Simulation summary

transition-state theory on optB88-vdW//r2SCAN+rVV10 (no better than guessing on published processes) predicts that the initial uptake of tetrakis(tert-butoxo)hafnium after the inhibitor butanal (100 Pa; a layer with a one-molecule gap in each cell wherever it stays) on W(110) (bare) against a-Si3N4 terminated by NH2 at 4.3 per nm² and NH at 4.3 per nm² (p_precursor = 10 Pa) (remark: r2SCAN+rVV10 missed its lab check on sticking probabilities; first steps on ideal surfaces, not a film's selectivity; one patch of a glass that a learned potential made; the slab has a lower form; this approach missed its lab check on selectivity; uptake on W(110) may be too high) has a log10 of the uptake rate on W(110) over that on Si3N4 (150 °C) of -5.3, a log10 of the uptake rate on W(110) over that on Si3N4 (250 °C) of -6.2 and a log10 of the uptake rate on W(110) over that on Si3N4 (350 °C) of -5.4.
transition-state theory on optB88-vdW//r2SCAN+rVV10 gives the reaction Hf(NMe2)4 → C8H23HfN4* + H* (by C-H scission; Hf(NMe2)4 = tetrakis(dimethylamido)hafnium) at a full inhibitor layer of butanal (bound by butanal → C4H7O* + ½ H2; 5.9 per nm²), less one molecule per cell, on bare molybdenum(110) (cell footprint 1.54 nm², gas pressure set to 10 Pa) (remark: not checked against measurements; a product has no bond to the surface, and might desorb; assumes that the H is carried off; with estimated vibrations) a log10 of the net rate per site in s⁻¹, ignoring competing reactions (150 °C) of -19.8, a log10 of the net rate per site in s⁻¹, ignoring competing reactions (250 °C) of -17.2 and a log10 of the net rate per site in s⁻¹, ignoring competing reactions (350 °C) of -15.4.
ωB97X-D3(BJ) gives gaseous Ni(C2H4)(CO)2⁻ (doublet, anion of: dicarbonyl(ethylene)nickel) a shortest Ni-C distance (center to ligand) of 1.767 Å, a longest Ni-C distance (center to ligand) of 1.998 Å, a C-Ni-C angle of 116 degrees and a C-Ni-C2H4 angle of 122 degrees.
r2SCAN+rVV10 predicts that the etch step (*Si)2SiF2 → the surface without it + SiF2(g) (SiF2 leaving; once the site has reacted with 1 F2) on (2×1) Si(100) with F on every dimer atom, one each (cell area 1.18 nm²) (remark: this method missed its lab check on barriers; the saddle may be that of another motion) has an activation barrier of 2.97 eV, a reverse barrier (from the adsorbed products) of 0.15 eV and an overall barrier (largest rise from any state to a later one, desorption included) of 3.32 eV.
transition-state theory on rev-vdW-DF2//r2SCAN+rVV10 gives the reaction Mo(cht)(CO)3 → Mo(cht)(CO)2* + CO (Mo(cht)(CO)3 = tricarbonyl(cycloheptatriene)molybdenum) at a full inhibitor layer of butanal (bound by butanal → C4H8O*; 0.9 per nm²) on a-Si3N4 surface bearing 4.3 NH2 groups and 4.3 NH groups per nm² (cell footprint 1.16 nm², gas pressure set to 10 Pa) (remark: not checked against measurements; an unconfirmed saddle; its edge-sharing tetrahedra may be unusually reactive; one patch of a glass that a learned potential made; the slab has a lower form; with estimated vibrations) a log10 of the net rate per site in s⁻¹, ignoring competing reactions (150 °C) of -9.6, a log10 of the net rate per site in s⁻¹, ignoring competing reactions (250 °C) of -8.1 and a log10 of the net rate per site in s⁻¹, ignoring competing reactions (350 °C) of -7.0.
r2SCAN-D4//ωB97X-D3(BJ) gives gaseous Ni(N2) (name: (dinitrogen)nickel) (remark: not checked against measurements) a vertical ionization energy of 7.67 eV, an adiabatic ionization energy of 7.69 eV and an anion vertical detachment energy (the anion is in loosely held pieces) of 1.10 eV.
r2SCAN-D4//ωB97X-D3(BJ) gives the BH2 + Br⁻ channel of DEA to gaseous BH2Br (remark: not checked against measurements) a thermochemical threshold energy at 0 K of 1.17 eV.
r2SCAN ΔSCF on r2SCAN+rVV10 geometries gives an Al atom (in C2H6Al; bonded to 2 C, and to 2 F of the surface) of reacted AlMe2Cl (split into C2H6Al (on Al and F) and Cl (on Al)) on AlN(0001) with 3/4 ML of F (1 ML = one per top-layer Al atom) (surface coverage 1.00 nm⁻²) (remark: its lab check passed, but had no case like this; the slab has an unscreened polarization field; the slab's own field lowers the top's lines by roughly 0.55 eV against the substrate's; its calibration, in a metal, may not carry over; other products may be lower) a core-level Al 2p3/2 binding energy (from the vacuum level of the adsorbate-free surface, calibrated to one measured line) of 81.49 eV.
r2SCAN+rVV10 gives the reaction Mo(NMe2)4 → C8H23MoN4* + H* (by C-H scission; Mo(NMe2)4 = tetrakis(dimethylamido)molybdenum) at a full inhibitor layer of butanethiol (bound by BuSH → C4H9* + S* + ½ H2; 2.7 per nm²), less one molecule per cell, on bare tungsten(110) (supercell area of 1.48 nm²) (remark: an unconfirmed saddle) a reacting C-H distance at the transition state of 1.52 Å, a reacting H-W distance at the transition state of 1.83 Å and a reacting C-W distance at the transition state of 2.53 Å.
HSE06 on r2SCAN geometries predicts that an In atom (bonded to 6 O; 3.86 Å from the defect) at an O vacancy holding one H (charge +1; as H on metal; the missing O was bonded to 3 In; nearest metals In at 2.1 Å, In at 2.1 Å, In at 2.6 Å, In at 3.3 Å and Zn at 3.5 Å) in In-Ga-Zn oxide (amorphous, 2:1:2 metal atomic ratio) (remark: such values missed their lab check, which had only other elements; a learned potential made the glass) has a quadrupole coupling C_Q of ¹¹⁵In of -317 MHz.
r2SCAN-D4//PBE0-D3(BJ) predicts that the gas-phase reaction Al(CH3)F2 → Al(CH3)F + F (remark: not checked against measurements) has a reaction enthalpy at 298 K of 646.7 kJ/mol.
r2SCAN predicts that substitutional Ag on the Mo site in amorphous MoN (site-averaged) (remark: not checked against measurements; a learned potential made the glass; other atoms move most in some hops; some hops end in hardly any well; only 2 sites gave a value; sites were chosen for an easy hop of the host's atom) has a barrier to hop into a neighbouring Mo vacancy of 0.34 eV.
r2SCAN + Landauer transport predicts that Cu at the symmetric tilt GB in hcp Ru with boundary plane (10-13) and tilt axis [1-210] (substitutional at Ru site, 1.5 solute atoms/nm²) (remark: this method missed its lab check on pure metals' clean boundaries; may not be converged) has a specific resistance added to the clean boundary's of 0.058 fΩ m², a specific resistance of 0.377 fΩ m², a mean electron reflection probability of 39.9 % and a Landauer conductance per area of 1.060 ×10¹⁵ S/m².
r2SCAN+rVV10//rev-vdW-DF2 predicts that an adlayer of Cp on Ni/Si-terminated NiSi(010) (axes b < a < c) (1.73 nm² cell) (remark: not checked against measurements; at best metastable in rev-vdW-DF2) has a mean formation energy per adsorbate (4.6 per nm², against CH4(g) and H2(g)) of 6.00 eV.
optB88-vdW//rev-vdW-DF2 predicts that the reaction ring-C6* → chain-C6* on Al/Ir-terminated IrAl(110) (chain-C6: a chain of bare carbon atoms, ring-C6: a ring of bare carbon atoms) (remark: not checked against measurements) has a reaction energy (each species adsorbed separately) of -0.86 eV.
HSE06 gives oxygen vacancy with 2 incorporated hydrogen atoms near the interface of amorphous Al2O3 on amorphous SiO2 (1.2 Å from interface 1 on the amorphous Al2O3 side) (remark: one site in one model; a metastable level; the defect moves or rebonds away from this site; a nearby site is lower; a lower state of another sort isn't counted; this method missed its lab check) a transition level above valence band of amorphous Al2O3 (+1/0) of 1.61 eV.